Calculated properties

crystal; case; method; ⟨d(B–N)⟩ over 4 N neighbors of the defect B [Å]
wurtzite GaN; Mn–B defect pair (Mn_{Ga}–B_{Ga}), charge state +1, C1 symmetry; RPBE at r2SCAN's lattice; 1.646
c-BN; interstitial B (B_{i}), +3 charge state, T_d symmetry; RPBE at r2SCAN's lattice; 1.525